First-principles data

Compound, Space group, Case, Theory, Remark, Result
BeCd2O3, Cmc21, -, HSE06, -, computed minimum direct band gap 2.405 eV
InGa2Sb3, "C2221, #20", "(110) surface, 12.0-Å-thick slab", PBEsol, -, surface formation energy 0.48 J m⁻²
Co, -, "(0001) slab, ~10 Å thick, outermost Co replaced by Rh", LDA, -, density of states within about 0.2 eV of the Fermi energy 1.514 states/eV per atom; spin polarization near the Fermi level -2.69 %; maximum local spin moment 1.597 Bohr magnetons
Sc4Sb3Te, Cmmm, "Hf substituting for Sc (next to 5 Sb and 1 Te), 1 in 16", PBEsol, -, energy of substitution 1.23 eV
BaCaAs2, "P-6m2, #187", "(11-20) surface, 7.1-Å-thick slab", r2SCAN, "doubtful: the k-mesh, or the interpolation on it, may be too coarse", closest atom–atom distance 2.491 Å
HfTaN2, "P-3m1, #164", "tin on the hafnium site, on 1 of 9 sublattice sites", r2SCAN+SOC, doubtful: it includes the strain energy of another functional's geometry, energy of substitution 4.07 eV
RuCo2PtAl4, "C2/m, #12", "zinc on the cobalt site, on 1 of 8 sublattice sites", HSE06, -, density of states within about 0.4 eV of the Fermi energy 0.202 states/eV per atom; spin polarization near the Fermi level 7.46 %; total spin magnetic moment of the cell 6.813 Bohr magnetons; maximum local spin moment 1.415 Bohr magnetons
BiSb3O2S4, "Cm, #8", -, PBEsol, -, median optical transition energy 3.231 eV
La8As3P3N, "R-3m, #166", "neutral vacancy on the lanthanum sublattice (6-fold site), 30-atom host supercell, chemical potentials taken from the elemental phases", PBEsol, -, defect formation energy 5.84 eV
LuLaO2, "R-3m, #166", "(11-20) surface, 10.1-Å-thick slab", r2SCAN+D4, -, surface formation energy 1.62 J m⁻²
Ga3B5N4As4, "Cm, #8", "neutral arsenic-on-boron antisite (site 1 of 5), 32 atoms per supercell", rev-vdW-DF2, -, density of states within about 0.4 eV of the Fermi energy 0.092 states/eV per atom
Zr2VPdN, P4/mmm, -, HISS, "doubtful: the cells may be in different spin or electronic states, so their differences needn't come from the stated change", density of states within about 0.4 eV of the Fermi energy 0.523 states/eV per atom
KUO3, "Pm-3m, #221", "titanium on the uranium site, on 1 of 7 sublattice sites", r2SCAN, -, energy of substitution 2.62 eV
La2PdAl6, "P-3m1, #164", -, PBEsol, -, incompressibility 79 GPa
MgTe, Pmmn, "(010) surface, 14.0 Å film", r2SCAN, -, surface formation energy 0.27 J m⁻²
6R-TaS2, -, "arsenic on the tantalum site (site 2 of 2), on 1 of 8 sublattice sites", BEEF-vdW, -, density of states within about 0.4 eV of the Fermi energy 0.367 states/eV per atom
Nb10Ga6C, "P-31m, #162", "silicon on the gallium site, on 1 of 12 sublattice sites", r2SCAN+SOC, -, density of states within about 0.4 eV of the Fermi energy 0.479 states/eV per atom
Ruddlesden–Popper NaPrTiO4, -, "(100) surface, 3.7-Å-thick slab", PBEsol, -, ionisation energy 2.76 eV
KN3, "R-3m, #166", -, PBEsol, -, computed minimum direct band gap 4.568 eV
Ba9LaAu4Bi2, "C2/m, #12", intermediate pair configuration, r2SCAN, -, a-axis lattice constant 12.80 Å; lattice parameter b 15.20 Å; cell parameter along the c axis 12.76 Å; minimum distance between the two lanthanum atoms 6.403 Å
Sr2PtSn6, "P-3m1, #164", "(0001) surface, 18.0-Å-thick slab", PBEsol, -, computed energy gap 0.00 eV
In3AlN4, "R-3m, #166", "(11-20) surface, 8.0-Å-thick slab", r2SCAN, -, surface formation energy 1.84 J m⁻²
FeAs4, "C2/m, #12", -, SevenNet-l3i5 (machine-learned potential), -, "Voigt–Reuss–Hill shear modulus 40.30 GPa; VRH Young's modulus 109.1 GPa; ν (Hill average) 0.354; speed of sound (longitudinal, polycrystalline) 5.301 km/s; isotropic aggregate VS 2.521 km/s; Debye characteristic temperature from elastic data 318.5 K"
Au12CuIn3, P4/mmm, "Pb substituting for In (site 1 of 2), 1 in 6", PBEsol, -, density of states within about 0.4 eV of the Fermi energy 0.331 states/eV per atom
NbSe, "P-6m2, #187", -, SevenNet-l3i5 (machine-learned potential), -, "C44 31.78 GPa; ν (Hill average) 0.394; speed of sound (longitudinal, polycrystalline) 4.825 km/s; isotropic aggregate VS 2.021 km/s; Debye characteristic temperature from elastic data 256.6 K"
CsCl-type RhIn, Pm-3m, "Cr substituting for Rh, 1 in 16", GAM, -, energy of substitution 1.43 eV
NiSe, "R-3m, #166", "2D sheet, 3-layer", r2SCAN+D3(BJ), -, average distance from each atom to its closest neighbor 2.301 Å; thickness between the outermost atoms 15.24 Å; mean layer spacing 6.022 Å
Ta4Nb5W, "Amm2, #38", -, r2SCAN, -, average distance from Nb to its 8 nearest neighbors 2.846 Å
BaSrCrO4, "P21/m, #11", "(010) surface, 11.5-Å-thick slab", PBEsol, -, surface formation energy 0.52 J m⁻²
Hf2Zr2MoC5, "R3m, #160", "neutral vacancy on the carbon sublattice (site 1 of 5), 30-atom host supercell, chemical potentials taken from the elemental phases", HSE06, doubtful: it includes the strain energy of another functional's geometry, defect formation energy 0.96 eV
TaFe4Au, F-43m, "Zn substituting for Au, 1 in 4", r2SCAN, -, a-axis lattice constant 6.827 Å; mean distance between the dopant and its 16 nearest neighbours 2.836 Å; relative change in volume per atom -1.109 %
PtNi2Cu4, R3m, -, PET-OMat-S (machine-learned potential), -, Voigt–Reuss–Hill shear modulus 70.34 GPa; VRH Young's modulus 186.0 GPa; C11 303.6 GPa; C12 121.1 GPa; C13 108.8 GPa; C33 286.9 GPa